Computed values

the perovskite modification of AgTaO$_{3}$ (monodomain R$\bar{3}$c crystal, stress-free lattice, a ≤ b ≤ c in the pseudocubic frame, fixed-strain values at 0 K) was studied in DFT-LDA (remark: the same calculation in r2SCAN+rVV10 missed its lab check; the soft mode is very sensitive to the pseudopotentials), where its zero-frequency relative permittivity along a equals 218, its b-axis static k value equals 218 and its static dielectric constant along c equals 227.
tBuCOOH adsorbed on dried amorphous SiO2, with strained, exposed Si and 1.4 free OH per nm² (coverage 0.69 per nm², reacted: split into C5H9O2 (on Si) and H (on O), 1 O-H bond opened) was studied in rev-vdW-DF2//r2SCAN+rVV10 (remark: the same calculation in r2SCAN+rVV10 missed its lab check; one small patch, and a learned potential made the glass; the surface is metastable, as it has a lower form; other products may be lower), where its energy change on reactive adsorption of the gas-phase molecule (negative if exothermic) equals -2.70 eV.
Within RPBE ΔSCF on r2SCAN+rVV10 geometries, a C atom (bonded to H, 2 C and Ru, and to Rh of the surface) of intact adsorbed Ru(EtCp)2 on pristine rhodium (111) substrate (θ = 1.01 nm⁻²) (remark: its lab check passed, but had no case like this; partly dissociated, with a bond stretched by over 18%) is found to have a C 1s BE (vs. E$_{F}$, one-point calibration to experiment) of 284.44 eV.
Within ωB97M-V//ωB97X-D3(BJ), gaseous GaH2F (name: fluorodihydridogallium) is found to have a Ga 4p component of the MO hosting the attached electron after geometry relaxation of the anion of 63 %, a Ga 4s component of the MO hosting the attached electron after geometry relaxation of the anion of 17 %, a H 1s component of the MO hosting the attached electron after geometry relaxation of the anion of 11 %, a F 2p component of the MO hosting the attached electron after geometry relaxation of the anion of 5 %, a proportion of the added electron's orbital lying outside the occupied shells of the free atoms at the optimized anion geometry of 5 % and an rms radius of the added electron's orbital at the anion equilibrium geometry of 2.0 Å.